First-principles data

[RPBE] LaPd6Sn [#123], (114)-oriented surface: RPBE E_ads(CO2, molecular) = -0.70 eV
[RPBE] Pd5ScSi [#123], (112)-oriented surface: RPBE E_ads(CO2, molecular) = -0.24 eV